Simulation summary

alpha-aluminium oxide [No. 167], v_Al-F_O pair, charge -2, atom: Al with 5 O at 1.84 to 1.93 Å and 1 F at 2.09 Å, 2.1 Å from the defect | HSE06 ΔSCF on r²SCAN geometries (remark: such values missed their lab check, which had only other elements) | core-level Al 2p binding-energy shift (relative to the perfect crystal) -0.72 eV
bare Ru(0001), reaction HfCl4 → HfCl3* + Cl* at a full inhibitor layer of pyridine (bound by pyridine → pyridine*; 2.5 per nm²), less one molecule per cell,, 1.57 nm² cell | rev-vdW-DF2//r²SCAN+rVV10 (remark: not checked against measurements; the inhibitors move aside, over an unknown barrier) | reaction energy (from the separated reactants to the adsorbed products) -2.69 eV
the gas-phase dissociation VBr2⁺ → VBr⁺ + Br | ωB97M-V//ωB97X-D3(BJ) (remark: not checked against measurements) | dissociation energy at 0 K 2.34 eV
P42/nmc tetragonal Hf0.5Zr0.5O2 containing 3.12% indium and 3.12% tantalum on the metal sites, unstressed, disorder represented by a single Hf15Zr15InTaO64 quasirandom cell | HSE06 on r²SCAN+rVV10 geometries (remark: not checked against measurements) | calculated band gap (counting any defect levels) 5.59 eV
gas-phase dissociative ionization e⁻ + InH2(SiMe3) → InH(SiMe3) + H⁺ + 2 e⁻ | CCSD(T)//ωB97X-D3(BJ) (remark: not checked against measurements) | thermochemical threshold energy at 0 K 16.56 eV
orthorhombic Ru2Si [No. 62], freestanding (100) thin film (t = 0.44 nm), 10-atomic-layer slab, Ru-terminated on both sides, unrelaxed spacing of 0.18 Å to the subsurface Si layer | DFT (r2SCAN) (remark: magnetic here, unlike the bulk, perhaps spuriously; functionals differ widely on its moments; a lower magnetic state may have been missed) | density of states at the Fermi level 0.674 states/(eV atom)
splitting of surface-bound Mo(NH3)F4 into surface-bound Mo(NH2)F4 and one hydrogen adatom on the (001) face of beta-Mo2N terminated by molybdenum and nitrogen | harmonic transition-state theory on r²SCAN+rVV10//rev-vdW-DF2 (remark: the same calculation in rev-vdW-DF2 missed its lab check on barriers; may include the slab's own magnetism) | log10 of the forward rate constant in s⁻¹ (200 °C) 1.3 | log10 of the forward rate constant in s⁻¹ (300 °C) 3.2 | log10 of the forward rate constant in s⁻¹ (400 °C) 4.5 | log10 of the backward rate constant in s⁻¹ (300 °C, per site at unit coverages) -0.7
interstitial H in amorphous In-Zn oxide (In:Zn = 5:1), charge +1, as a hydroxyl whose O is bonded to In at 2.23 Å, In at 2.23 Å, In at 2.27 Å, with the next O 1.88 Å from H | DFT (r2SCAN) (remark: a learned potential made the glass; this method's wavenumbers just missed their lab check) | harmonic O-H stretch wavenumber 3292 cm-1 | O-H bond length 0.988 Å | Bader charge of H 0.61 e
Ge(100)(2×1) with two H atoms per dimer (one on each Ge), etch step (*Ge)2(*GeH)GeH + HF(g) + HF(g) → (*Ge)2(*GeH)GeF + HF(g) + H2(g) (HF replacing H, with a second HF as the proton's relay), in-plane cell area of 1.28 nm² | r²SCAN+rVV10 (remark: its k-points omit Γ, so the gap may be too wide) | highest occupied level of the slab (before the step, relative to vacuum) -4.92 eV | lowest unoccupied level of the slab (before the step, relative to vacuum) -3.54 eV | highest occupied level of the slab (after the step, with any gaseous product gone, relative to vacuum) -5.22 eV
reaction [Si(H3SiO4)(OH)3] + H4SiO4 ⇌ [Si(H3SiO4)2(OH)2] + H2O in aqueous solution, ligand, in any protonation state: silicate | ωB97M-V/SMD//B3LYP-D4 with no outer waters (remark: not checked against measurements, and ωB97M-V/SMD's mean absolute error on binding constants is 8.1 log units) | log10 of the equilibrium constant at 25 °C 1.1 | standard Gibbs energy of reaction at 25 °C -6.1 kJ/mol
unsupported 8-cation-layer (011) slab cleaved from ferroelectric o-ZrO2 (Pca21), polar axis c, with 1 × (O added as a peroxide) on each face per 38 Å² cell, faces named by its polarization as cut | one-shot HSE06 on r²SCAN+rVV10 orbitals and geometries (remark: not checked against measurements) | energy of the crystal that it was cut from relative to the bulk monoclinic (P21/c) phase 62.4 meV per cation
a-SiO2 with 4.1 surface OH sites per nm², etch step (*O)2Si(OH)2 + H2O(g) → (*O)Si(OH)3 + *OH (H2O breaking the Si-O back bond; once the site has reacted with 1 H2O), scission of the 1.63 Å bond at the Si with starting Si-O bonds of 1.61, 1.63, 1.63 and 1.63 Å, in-plane cell area 1.45 nm² | HSE06-D3(BJ)//r²SCAN+rVV10 with a ωB97M-V cluster correction (remark: r2SCAN+rVV10 missed its lab check on barriers; one patch of a glass that a learned potential made; one site of one small amorphous model; the surface is metastable, as it has a lower form) | activation barrier (from the adsorbed state) 1.73 eV | transition-state energy (relative to the separated reactants) 1.01 eV | reverse barrier 1.19 eV
GaN(10-10) with one NH2 on each surface Ga atom and one H on each surface N atom, O atom (in ClMoO2; bonded to Mo; accepting an H bond from N) of the adsorbed product of the step N-H* + MoO2Cl2 → N-MoO2Cl* + HCl, areal coverage of 1.01 per square nanometer | HSE06 ΔSCF on r²SCAN+rVV10 geometries (remark: its lab check passed, but had no case like this; the product may have lower forms) | core-level O 1s binding energy (from the vacuum level of the adsorbate-free surface, calibrated to one measured line) 534.31 eV
magnesium-doped tetragonal ZrO2 (space group P42/nmc) with Mg on 3.12% of its cation sites and compensating vacancies on 1.56% of its O sites, coherent with the (111) plane of the polar phase at +2% biaxial strain, in its own most stable orientation, one SQS supercell (Zr31MgO63) | r²SCAN+rVV10 (remark: not checked against measurements; the tetragonal cell is distorted, and is tetragonal only on average) | mean optical permittivity 4.98
SiH2I adsorbed on Si-terminated tetragonal MoSi2(112) | rev-vdW-DF2 (remark: this method missed its lab check) | formation energy (against SiH4(g), HI(g) and H2(g)) -1.71 eV
Pca2_1 HfO2:Sc with 6.25% Sc on the cation sublattice and 1.56% compensating plus 3.12% uncompensated V_O on the O sublattice, unstressed, disorder represented by a single Hf30Sc2O61 quasirandom cell | r²SCAN+rVV10 (remark: not checked against measurements) | calculated band gap (counting any defect levels) 1.52 eV
[Pd(NH3)3(OH)]+ in water, singlet square-planar complex | B3LYP-D4/C-PCM with no outer waters | shortest bond length from Pd to ammonia 2.064 Å | longest bond length from Pd to ammonia 2.076 Å | bond length from Pd to hydroxide 2.006 Å
m-hafnium dioxide, v_Hf, charge -3, spin 1/2, about C1 symmetry, nucleus: Hf with 7 O at 1.91 to 2.30 Å, 2.09 Å from the atom with the most spin | PBEsol on HSE06 geometries (remark: this charge is never the stable one) | net spin on the atom (in its Voronoi cell) -0.009 electrons
non-crystalline In-Zn oxide of metal composition In:Zn = 1:3, Zn atom (bonded to 4 O and 1 H; to 4 O without the defect; 1.90 Å from the defect) at interstitial H (charge -1; as H on metal; nearest metals Zn at 1.8 Å, Zn at 1.9 Å, In at 2.1 Å, Zn at 2.9 Å and Zn at 3.0 Å) | DFT (r2SCAN) (remark: such values missed their lab check; a learned potential made the glass; usually not the lowest form at this charge; the sign means little, as η is near 1) | quadrupole coupling C_Q of ⁶⁷Zn -10.7 MHz | field-gradient asymmetry η 0.95
gaseous ZnCl(acac)⁻, doublet, anion of: (acetylacetonato)chlorozinc | ωB97X-D3(BJ) | zero-point energy 3.030 eV
Co–Cd pair (neutral atoms, isolated), lowest electronic state found, classical scattering, repulsive part of the potential, vs. center-of-mass energy | scalar-relativistic r²SCAN (remark: not checked against measurements) | momentum-transfer cross section (at 100 eV) 4.29 Å² | momentum-transfer cross section (at 300 eV) 2.64 Å² | momentum-transfer cross section (at 1000 eV) 1.43 Å² | momentum-transfer cross section (at 3000 eV) 0.774 Å²
bare copper(111), reaction [C4H10N]* + HfCp(NMe2)3 → NMe2* + [C4H10N]Hf(C5H5)(NMe2)2 (HfCp(NMe2)3 = (cyclopentadienyl)tris(dimethylamido)hafnium) at a full inhibitor layer of butylamine (bound by BuNH2 → C4H10N* + ½ H2; 6.1 per nm²), less one molecule per cell,, supercell area of 1.48 nm² | rev-vdW-DF2//r²SCAN+rVV10 (remark: not checked against measurements; a higher saddle may lie on the way; an inhibitor lifts off the surface, over an unknown barrier; from a constrained structure, not a true saddle; includes a rearrangement of the surface; the top may be a constrained point on the way into the layer) | transition-state energy (relative to the separated reactants) 2.31 eV | activation barrier (from the adsorbed state) 2.80 eV
one Cr atom on free-standing monolayer 1H-WS2 with a vacancy of one W and all its six S neighbours | r²SCAN+rVV10 (remark: not checked against measurements; the empty opening is metastable; the atom falls into the opening, which then holds it; leaving the opening costs more) | barrier to pass through the sheet from where it lands 0.00 eV
the gas-phase dissociation Si(CF3)3⁺ (rearranged) → Si(CF3)2 + CF3⁺ | ωB97M-V//ωB97X-D3(BJ) (remark: not checked against measurements) | dissociation energy at 0 K 4.91 eV